First-principles data

| Crystal | Space group | Case | Method | Remark | Quadrupole coupling eQVzz/h of ⁹¹Zr [MHz] |
|---|---|---|---|---|---|
| monoclinic zirconia | #14 | Sc substitutional on Zr neighboring a Cl substitutional on O, charge -1, spin 1/2, on the O site with 3 Zr at a mean 2.09 Å, about C1 symmetry, nucleus: Zr with 7 O at 2.05 to 2.30 Å, 3.29 Å from the atom with the most spin | r2SCAN on HSE06 geometries | not checked against measurements | -21.1 |